Computed values

When AlS9Ti8 in R3m, no. 160 (dopants far apart) is calculated with r²SCAN+D3(BJ) (remark: doubtful: the cell, or its vacuum, may be too small for this result), the interaction energy of the pair (negative for attraction) is -0.018 eV.
When PtPu2 (010) in Pnma, no. 62 (8.2 Å thick) is calculated with r2SCAN, the work function is 2.75 eV.
We ran HSE06 on Mo substituting for Zr (16-fold site) in Zr2CoGa in P21/m (1 in 16) (remark: doubtful: the average over energy may be far from the value at the Fermi level itself, and can even change the other way) and found that its density of states within about 0.4 eV of the Fermi level is 0.538 states/eV per atom.
When the (10-10) surface of Y3CBi in P63/mmc (17.5 Å film) is calculated with MVS, the computed band gap is 0.00 eV.
We ran HSE06 on SiTaTi in P4/nmm, no. 129 and found that its density of states within about 0.2 eV of the Fermi level is 0.406 states/eV per atom.
When Fe3PdPt2 (001) in P2/m, no. 10 (6.5 Å thick) is calculated with r2SCAN (remark: doubtful: it includes the strain energy of another functional's geometry), the surface energy is 1.81 J/m2.
When BaFe2Si2 (100) in I4/mmm, no. 139 (8.1 Å thick) is calculated with PBEsol, the net magnetic moment is 0.53 μB/atom.
We ran vdW-DF3-opt1 on Ir2Ni (001) in I4/mmm, no. 139 (21.6 Å thick) (remark: doubtful: it includes the strain energy of another functional's geometry) and found that its surface energy is 3.44 J/m2.
When v_Ga× (site 7 of 8) in a sheet of ordered GaTe0.5Se0.25S0.25 (periodic cell with 32 atoms) is calculated with PBEsol (remark: doubtful), the net spin moment of the cell is 0.331 μB and the largest spin moment on one atom is 0.049 μB.
We ran r2SCAN on Co substituting for Si (6-fold site) in BaSi4O9 in P-6c2 (1 in 8) and found that its net spin moment of the cell is 5 μB and its largest spin moment on one atom is 3.374 μB.
When a (110) film of MgRuGa (about 14 Å thick, with Al for the outermost Ga) is calculated with SG4, the work function is 4.22 eV.
We ran HSE06 on Ga3Mg3Ni2Pd in P-6, no. 174 (remark: doubtful: it includes the strain energy of another functional's geometry) and found that its energy of mixing from MgPdGa and MgNiGa in the P-62m structure is -8.199 meV/atom.
We ran PBEsol on Pb3S2Se (100) in Immm, no. 71 (10.5 Å thick) and found that its work function is 4.32 eV.
We ran r2SCAN on Cu_P× (10-fold site) in ordered Cs1.5Rb0.5CuP in Pm, no. 6 (periodic cell with 32 atoms) and found that its computed widest gap near the Fermi level is 0.536 eV and its computed gap between filled and empty levels is 0.536 eV.
When Sr2MnO3F in P4/nmm is calculated with PBEsol (remark: not the ground state; without LO-TO splitting), the highest zone-center phonon frequency is 573 cm-1.
We ran r2SCAN on AuBi2Ca in I4/mmm, no. 139 and found that its lowest optical phonon at the zone centre (negative if imaginary) is 21.65 cm⁻¹.